Computed values

Q: What does r2SCAN on HSE06 geometries give for an O dopant on a N site (O_N) in aluminum nitride (AlN) (q = 0, S = 1/2, approximate Cs symmetry) (remark: this charge is never the stable one)?
A: The total net spin on aluminum atoms is 0.58 electrons, the total net spin on nitrogen atoms is 0.31 electrons and the total net spin on oxygen atoms is 0.10 electrons.

Q: What does DD-PBE0 on HSE06 geometries give for a Sb dopant on an Al site (Sb_Al) in α-aluminum oxide (defect charge -3, electron spin 1/2, point symmetry ~C1) (remark: this charge is never the stable one)?
A: The total net spin on aluminum atoms is 0.13 electrons, the total net spin on oxygen atoms is 0.45 electrons and the total net spin on antimony atoms is 0.42 electrons.